DFT results

Calculations on MnPt2Zn2 (Cmmm) with r²SCAN yield a Zn quadrupolar coupling magnitude of 9.68 MHz and a maximum zinc nuclear quadrupole resonance (NQR) frequency of 2.63 MHz.